rutile SnO₂, Sn vacancy complexed with a substitutional Nb impurity at the Sn site, charge -3, atom: Nb with 6 O at 1.82 to 2.17 Å, part of the defect | r2SCAN ΔSCF (remark: such values missed their lab check, which had only other elements) | core-level Nb 3d binding-energy shift (relative to Nb on Sn's site at charge +1): -2.18 eV | initial-state part of the Nb 3d shift (relative to Nb on Sn's site at charge +1): -2.44 eV | final-state (screening) part of the Nb 3d shift (relative to Nb on Sn's site at charge +1): 0.26 eV